DFT results

| formula | symmetry | theory | result |
|---|---|---|---|
| InSn2Se3 | Immm | r2SCAN+rVV10 | ε″ (interband, 3 eV) 19; ε″ (interband, 5 eV) 5.0 |
| SrCu2GaS4 | I-42m | r2SCAN | plasma frequency 1.60 eV; root mean square (RMS) electron velocity on the Fermi surface 2.54 ×10⁵ m/s; figure of merit ρ_0λ 50.3 ×10⁻¹⁶ Ω m²; minimum plasma frequency 0.49 eV; largest principal plasma frequency 1.93 eV; figure of merit ρλ along the optimal transport axis 34.7 ×10⁻¹⁶ Ω m² |
| Mg2Hf2Ir3 | R-3m | r2SCAN | spectral width of the hyperbolic regime 0.00 eV; mean interband ε″ (800–2500 nm) 36 |
| Sc3Hf | Imm2 | r2SCAN | plasma frequency 2.80 eV; root mean square (RMS) electron velocity on the Fermi surface 2.80 ×10⁵ m/s; figure of merit ρ_0λ 18.1 ×10⁻¹⁶ Ω m²; minimum plasma frequency 2.39 eV; largest principal plasma frequency 3.04 eV; figure of merit ρλ along the optimal transport axis 15.0 ×10⁻¹⁶ Ω m² |